First-principles data

Compound, Symmetry, Functional, Lattice constant a [Å], Lattice constant c [Å], Density [g/cm³], Mean distance to the nearest neighbour [Å]
Ca2ScPt7P3, I-4m2, DFT (r2SCAN), 4.040, 27.15, 11.87, 2.528